First-principles data

At the transition-state theory on HSE06-D3(BJ)//r2SCAN+rVV10 level, the reaction [C4H9S]* + Ru(tmm)(CO)3 → [C4H9S]Ru(tmm)(CO)2* + CO (Ru(tmm)(CO)3 = tricarbonyl(trimethylenemethane)ruthenium) at a full inhibitor layer of butanethiol (bound by BuSH + OH* → C4H9S* + H2O; 3.0 per nm²), less one molecule per cell, on hydroxylated m-ZrO2(-111) with 4.5 × 10¹⁴ bridging OH/cm² (at a gas pressure of 10 Pa, in a 1.33 nm² simulation cell) (remark: not checked against measurements; an unconfirmed saddle; with estimated vibrations) shows an Arrhenius activation energy for reaction from the adsorbed state (250 °C) of 1.77 eV, a log10 k_fwd (k_fwd in s⁻¹, adsorbed reactant) at 250 °C of -3.9, a log10 k_r (reverse reaction, k_r in s⁻¹) at 250 °C of 4.0 and a log10 of the reaction probability at 250 °C of -12.3.

At the transition-state theory on rev-vdW-DF2//r2SCAN+rVV10 level, the reaction Hf(NMe2)4 → C8H23HfN4* + H* (by C-H scission; Hf(NMe2)4 = tetrakis(dimethylamido)hafnium) at a full inhibitor layer of 1,3-dimethylimidazol-2-ylidene (bound by IMe → C5H7N2* + ½ H2; 3.8 per nm²), less one molecule per cell, on bare ruthenium(0001) (at a gas pressure of 10 Pa, in a 1.57 nm² simulation cell) (remark: not checked against measurements; with estimated vibrations) shows an Arrhenius activation energy for reaction from the adsorbed state (250 °C) of 1.18 eV, a log10 k_fwd (k_fwd in s⁻¹, adsorbed reactant) at 250 °C of -2.7, a log10 k_r (reverse reaction, k_r in s⁻¹) at 250 °C of 4.2 and a log10 of the reaction probability at 250 °C of -14.7.

At the transition-state theory on optB88-vdW//r2SCAN+rVV10 level, the reaction RuCpEt(CO)2 → Ru(C5H5)Et(CO)* + CO* (RuCpEt(CO)2 = dicarbonyl(cyclopentadienyl)(ethyl)ruthenium) on bare copper(111) (at a gas pressure of 10 Pa, in a 0.88 nm² simulation cell) (remark: r2SCAN+rVV10 missed its lab check on sticking probabilities) shows an Arrhenius activation energy for reaction from the adsorbed state (250 °C) of 0.55 eV, a log10 k_fwd (k_fwd in s⁻¹, adsorbed reactant) at 250 °C of 6.3, a log10 k_r (reverse reaction, k_r in s⁻¹) at 250 °C of 8.4 and a log10(r_fwd / s⁻¹) per site at 250 °C, reverse reaction neglected of 0.4.

According to transition-state theory on rev-vdW-DF2//r2SCAN+rVV10, the reaction O-[C5H13O2Si]* + HfCp2Me2 → O-Hf(C5H5)2Me* + [C5H13O2Si]Me (HfCp2Me2 = bis(cyclopentadienyl)dimethylhafnium) at a full inhibitor layer of trimethoxy(propyl)silane (bound by Si(nPr)(OMe)3 + H* → SiC5H13O2* + CH4O; 2.8 per nm²) on non-crystalline SiO2 with 4.1 surface OH groups per square nanometer (at a gas pressure of 10 Pa, in a 1.45 nm² simulation cell) (remark: not checked against measurements; from a constrained structure, not a true saddle; one patch of a glass that a learned potential made; the slab has a lower form; with estimated vibrations) has an Arrhenius activation energy for reaction from the adsorbed state (250 °C) of 3.33 eV, a log10 k_fwd (k_fwd in s⁻¹, adsorbed reactant) at 250 °C of -20.0 and a log10 of the reaction probability at 250 °C of -33.5.

According to transition-state theory on rev-vdW-DF2//r2SCAN+rVV10, the reaction [C4H10O3P]H* + MoCl5 → [C4H10O3P]MoCl4* + HCl at a full inhibitor layer of butylphosphonic acid (bound by BuPO3H2 → PC4H10O3* + ½ H2; 5.4 per nm²) on bare tungsten(110) (at a gas pressure of 10 Pa, in a 1.48 nm² simulation cell) (remark: not checked against measurements; each molecule is taken to wait as the bound ion; from a constrained structure, not a true saddle; the adsorbed precursor is ionized, so this holds only at about one per cell; with estimated vibrations) has an Arrhenius activation energy for reaction from the adsorbed state (400 °C) of 2.75 eV and a log10 k_fwd (k_fwd in s⁻¹, adsorbed reactant) at 400 °C of -9.2.

At the transition-state theory on r2SCAN+rVV10 level, the reaction N-H* + HfCp2Cl2 → N-Hf(C5H5)2Cl* + HCl (HfCp2Cl2 = dichlorobis(cyclopentadienyl)hafnium) at a full inhibitor layer of acetylacetone (enol) (bound by Hacac + NH2* → C5H7O2* + NH3; 3.4 per nm²), less one molecule per cell, on amorphous Si3N4 with 4.3 NH2 and 4.3 NH per 100 Å² of surface (at a gas pressure of 10 Pa, in a 1.16 nm² simulation cell) (remark: not checked against measurements; from a constrained structure, not a true saddle; its edge-sharing tetrahedra may be unusually reactive; one patch of a glass that a learned potential made; the products lie above the transition state; the slab has a lower form; with estimated vibrations) shows an Arrhenius activation energy for reaction from the adsorbed state (250 °C) of 2.65 eV, a base-10 logarithm of the Arrhenius A factor for reaction from the adsorbed precursor state in s⁻¹ at 250 °C of 11.3, a log10 k_fwd (k_fwd in s⁻¹, adsorbed reactant) at 250 °C of -14.2 and a log10 of the reaction probability at 250 °C of -23.8.

According to transition-state theory on r2SCAN+rVV10, the reaction [C6H5N]H* + Mo(NMe2)4 → [C6H5N]Mo(NMe2)3* + HNMe2 (Mo(NMe2)4 = tetrakis(dimethylamido)molybdenum) at a full inhibitor layer of aniline (bound by aniline → C6H6N* + ½ H2; 2.6 per nm²) on bare molybdenum(110) (at a gas pressure of 10 Pa, in a 1.54 nm² simulation cell) (remark: not checked against measurements; with estimated vibrations) has an Arrhenius activation energy for reaction from the adsorbed state (250 °C) of 1.58 eV, a base-10 logarithm of the Arrhenius A factor for reaction from the adsorbed precursor state in s⁻¹ at 250 °C of 9.4, a log10 k_fwd (k_fwd in s⁻¹, adsorbed reactant) at 250 °C of -5.8, a log10 k_r (reverse reaction, k_r in s⁻¹) at 250 °C of 1.7 and a log10 of the reaction probability at 250 °C of -18.2.

According to transition-state theory on optB88-vdW//r2SCAN+rVV10, the reaction [C2H5S]* + Mo(CO)6 → [C2H5S]Mo(CO)5* + CO at a full inhibitor layer of ethanethiol (bound by EtSH + OH* → C2H5S* + H2O; 4.5 per nm²), less one molecule per cell, on non-crystalline Al2O3 with 7.2 surface OH groups per square nanometer (at a gas pressure of 10 Pa, in a 1.11 nm² simulation cell) (remark: not checked against measurements; one patch of a glass that a learned potential made; the slab has a lower form; with estimated vibrations) has an Arrhenius activation energy for reaction from the adsorbed state (250 °C) of 1.28 eV, a log10 k_fwd (k_fwd in s⁻¹, adsorbed reactant) at 250 °C of 0.3, a log10 k_r (reverse reaction, k_r in s⁻¹) at 250 °C of 6.3 and a log10 of the reaction probability at 250 °C of -9.2.

According to transition-state theory on ωB97M-V//r2SCAN+rVV10, the reaction O-H* + HfCp(NMe2)3 → O-Hf(C5H5)(NMe2)2* + HNMe2 (HfCp(NMe2)3 = (cyclopentadienyl)tris(dimethylamido)hafnium) at a full inhibitor layer of butyl(dimethylamino)dimethylsilane (bound by SiMe2(nBu)(NMe2) + H* → SiC6H15* + C2H7N; 2.5 per nm²), less one molecule per cell, on amorphous HfO2 with 6.7 OH per nm² (1.19 nm² cell, gas at 10 Pa) (remark: not checked against measurements; one patch of a glass that a learned potential made; with estimated vibrations) has an Arrhenius activation energy for reaction from the adsorbed state (250 °C) of 0.82 eV, a log10 k_fwd (k_fwd in s⁻¹, adsorbed reactant) at 250 °C of 1.4, a log10 k_r (reverse reaction, k_r in s⁻¹) at 250 °C of 7.2 and a log10 of the reaction probability at 250 °C of -8.2.

According to transition-state theory on optB88-vdW//r2SCAN+rVV10, the reaction [C2H3O2]* + WCl5 → Cl* + [C2H3O2]WCl4* at a full inhibitor layer of acetic acid (bound by AcOH → C2H3O2* + ½ H2; 5.6 per nm²) on bare TiN(100) slab (at a gas pressure of 10 Pa, in a 1.78 nm² simulation cell) (remark: not checked against measurements; an unconfirmed saddle; each molecule is taken to wait as the bound ion; the adsorbed precursor is ionized, so this holds only at about one per cell; with estimated vibrations) has an Arrhenius activation energy for reaction from the adsorbed state (400 °C) of 0.87 eV, a log10 k_fwd (k_fwd in s⁻¹, adsorbed reactant) at 400 °C of 4.1 and a log10(r_fwd / s⁻¹) per site at 400 °C, reverse reaction neglected of 0.1.